First-principles data

Formula & Space group & Case & Functional & Average volume per atom [A^3/atom] \\
\hline
COS & R3m & at 3 GPa & HSE06+D3 & 17.4 \\
Pt3Ti2 & Cmcm & - & MEAM (force field) & 15.6 \\
Zn3Hg3SSe5 & P3m1 & - & PET-MAD-S 1.6 (machine-learned potential) & 25.6 \\
CuCo9WTa & R3m & - & SevenNet-0 (machine-learned potential) & 11.9 \\